Computed values

crystal & case & method & remark & core-level Mg 2p3/2 binding energy (from the vacuum level of the adsorbate-free surface, calibrated to one measured line) [eV] \\
\hline
MgO(100) (clean surface) & surface Mg atom (bonded to 5 O, and to F of the adsorbate; level with the adsorbate-free surface's top heavy atom) beside intact adsorbed hexafluoroacetylacetone (enol), coverage 0.71 per nm² & r2SCAN ΔSCF on r2SCAN+rVV10 geometries & its lab check passed, but had no case like this; its calibration, in a metal, may not carry over; at best metastable, as a reacted form is lower; a bond of the surface opens & 54.14 \\
AlN(10-10) with coadsorbed NH$_{2}$ and H, one on each first-layer Al and N atom, respectively & Mg atom (in C5H5Mg; bonded to 3 C, and to 2 N of the surface) of the adsorbed product of the step N-H* + MgCp2 → N-Mg(C5H5)* + CpH, coverage 1.08 per nm² & HSE06 ΔSCF on r2SCAN+rVV10 geometries & its lab check passed, but had no case like this; its calibration, in a metal, may not carry over; the product may have lower forms & 55.00 \\
pristine β-Si$_{3}$N$_{4}$(0001) & Mg atom (in C5H5Mg; bonded to 2 C, and to 3 N and Si of the surface) of reacted MgCp2 (split into C5H5Mg (on N and Si) and C5H5 (on Si)), coverage 0.67 per nm² & PBEsol ΔSCF on r2SCAN+rVV10 geometries & its lab check passed, but had no case like this; the surface is metastable, as it has a lower form; its calibration, in a metal, may not carry over; other products may be lower & 55.95 \\